Calculated properties

With harmonic transition-state theory on optB88-vdW//rev-vdW-DF2, we obtain for the reaction Cu(Me-amd)* → Cu(CH3NC(CH3)NCH2)* + H* on Al-terminated θ-CuAl2(001) precovered with 2.2 Me-amd per nm² (1.83 nm² cell, Me-amd: N,N'-dimethylacetamidinate) (remark: the same calculation in rev-vdW-DF2 missed its lab check on clean surfaces' barriers; the surface itself rearranges; it may split as it lands; the layer has a lower arrangement that the search missed; the layer rearranges into a higher form than its reference, and a lower one may exist; may be too fast, as any rise to the separated fragments isn't counted) a log10 of the forward rate coefficient in s⁻¹ at 200 °C of -5.9, a log10 of the forward rate coefficient in s⁻¹ at 300 °C of -2.6 and a log10 of the forward rate coefficient in s⁻¹ at 400 °C of -0.2.

Calculations on the gas-phase abstraction Cu(Me-amd) + O → Cu(CH3NC(CH2)NCH3) + OH (Me-amd: N,N'-dimethylacetamidinate) with ωB97X-D3(BJ) yield a charge on Cu in the first product from Hirshfeld population analysis of 0.38 e, a d(O–H) of the new bond in the second product of 0.98 Å, a MBO of the newly formed O–H bond in product 2 of 0.99 and a Hirshfeld partial charge q(O) in the second product of -0.17 e.

Calculations on c-SrTiO$_{3}$:Nb (Pm-3m) with Nb_Ti on 6.25% of Ti sites, 1.0×10²¹ cm⁻³ (periodically doped with neutral impurities, r2SCAN cell parameters from before doping, excluding SOC) with LAK on r2SCAN geometries (remark: not checked against measurements; forms that distort the whole host were lower) yield a Fermi energy above the conduction band edge for jellium doping of the pure host to the same electron density of 0.149 eV.

With rev-vdW-DF2, we obtain for Si$_{2}$H$_{6}$ on Ru/Si-terminated CsCl-type RuSi(110) precovered with 7.2 Cl atoms per square nanometre (slab cell with a surface area of 0.97 nm²) (remark: this method missed its lab check on clean surfaces; the surface itself rearranges; the layer rearranges into a higher form than its reference, and a lower one may exist; an adsorbate has partly split; it may split as it lands) a ΔE$_{ads}$ relative to the clean surface (positive = weaker adsorption) of 1.03 eV.

With r2SCAN, we obtain for an H atom (of a hydroxyl; nearest O at 0.992 and 1.64 Å; its O has Ga at 1.92 Å (which has 4 O), Zn at 2.04 Å (4 O), Zn at 2.43 Å (5 O)) at interstitial H (charge -1; as a hydroxyl; nearest metals Zn at 2.3 Å, Ga at 2.4 Å, Ga at 2.5 Å, Ga at 2.7 Å and Ga at 2.8 Å) in amorphous ternary oxide containing gallium and zinc in a mole ratio of 2 to 1 (remark: such values missed their lab check, which had only other elements; a learned potential made the glass; metals trap two of the electrons; includes a lasting rearrangement of the glass) a ²H quadrupole coupling constant C_Q of 0.207 MHz and an asymmetry η$_{Q}$ of the quadrupole coupling tensor of 0.13.

Calculations on Zr on Ga's site next to a vacancy of Ga in β-Ga2O3 (C2/m) (on the Ga site with 4 O neighbours at a mean 1.84 Å and the Ga site with 4 O neighbours at a mean 1.84 Å, net spin 1 μB at charge -1 and 0 μB at charge -2, in a metastable form at charge -1) with DD-r2SCAN + one-dimensional multiphonon theory with HSE06 coupling (remark: it has rearranged away from the named sites; one charge is never the lowest (negative U); the host also self-traps holes; from an extrapolated curve; such values missed their lab check badly, and real capture can be far faster) yield a hole capture cross section by direct multiphonon emission at 300 K for the defect in charge state -2 of 1.2e-15 cm².

With r2SCAN, we obtain for an As vacancy with added H near the interface of Al2O3 on cation-terminated In0.5Ga0.5As(001) (7.9 Å into the In0.5Ga0.5As from interface 1, the upper cation-terminated (001) face of In0.5Ga0.5As against Al2O3) (remark: one site in one model; not checked against measurements) a binding energy with respect to atomic H (positive = exothermic binding), q = +1 → +1 of 2.03 eV, a binding energy with respect to atomic H (positive = exothermic binding), q = 0 → 0 of 2.88 eV, a binding energy relative to an isolated H atom (positive if bound) with the Fermi level at the valence band maximum of In$_{0.5}$Ga$_{0.5}$As of 2.39 eV, an E$_{b}$ vs. free H atom (E$_{F}$ = E$_{v}$ + E$_{g}$/2 in In$_{0.5}$Ga$_{0.5}$As, > 0 if bound) of 2.48 eV and an energy released on binding a free H atom with the Fermi level at the bottom of the In$_{0.5}$Ga$_{0.5}$As conduction band of 2.58 eV.

With HSE06, we obtain for Al on Hf's site next to W on Hf's site in HfZrO4 (Pc) (polar orthorhombic phase, Hf and Zr in alternate (001) planes, charge -1, spin 1, about C1 symmetry, nucleus: Zr with 7 O at 2.02 to 2.34 Å, 3.41 Å from the atom with the most spin) a N↑ − N↓ in the atom's Voronoi cell of 0.005 electrons, a net s-electron spin within the atom's projector augmented-wave sphere of 0.002 electrons and a N$_{d}$↑ − N$_{d}$↓ in the atom's PAW sphere of 0.004 electrons.